1. Ba3WO6 (tribarium tungstate) (space group C2/m, No. 12): vdW-DF formation energy -3.1 eV/atom
2. In2SnBi2 intermetallic (space group C2/m, No. 12): HSE06 (remark: doubtful) formation energy 0.1 eV/atom
3. WOCl3 (tungsten oxytrichloride) (space group Cmcm, No. 63): HSE06 (remark: doubtful: it includes the strain energy of another functional's geometry) formation energy -1.1 eV/atom [experiment: WOCl3 (phase not stated): formation enthalpy -694.1 kJ/mol (single crystal)]
4. Hf4ZrN4 (space group I4/m): LDA (remark: doubtful: it includes the strain energy of another functional's geometry) formation energy -2.0 eV/atom
5. AuBPAs (space group Pmm2, No. 25): PET-OMat-S (machine-learned potential) formation energy 0.0 eV/atom
6. VZn3 intermetallic (space group Cmcm, No. 63): r²SCAN+D3(BJ)-ATM formation energy 0.0 eV/atom
7. TiMoGe4 (space group Cmmm): PBEsol formation energy -0.3 eV/atom
8. Y3SeS2 (space group P-3m1, No. 164): PBEsol formation energy -2.1 eV/atom
9. Ba2GaO4 (barium gallium oxide) (space group I4/mmm, No. 139): HSE06 formation energy -2.1 eV/atom
10. Pt4AlGa3Ge4 (platinum aluminum gallium germanide) (space group P-43m, No. 215): mBEEF formation energy -0.7 eV/atom
11. Rb3InH6 (rubidium indium hydride) (space group Fm-3m, No. 225): WC formation energy -0.1 eV/atom
12. Ca2CN2I2 (space group C2/m, No. 12): vdW-DF-C09 formation energy -1.5 eV/atom
13. Li2Al intermetallic (space group Cmcm, No. 63): r2SCAN formation energy -0.2 eV/atom
14. Ga2AlNP2 (space group P3m1, No. 156): r2SCAN formation energy -0.5 eV/atom
15. BeCdSn2Sb4 (beryllium cadmium tin antimonide) (space group I-42m, No. 121): r2SCAN formation energy -0.1 eV/atom
16. Ru3TiAl2 intermetallic (space group P-3m1, No. 164): r2SCAN formation energy -0.8 eV/atom